Hf2Te (hafnium telluride) (C2/m)
functional: HSE06 hybrid DFT
calculated band gap: 0.00 eV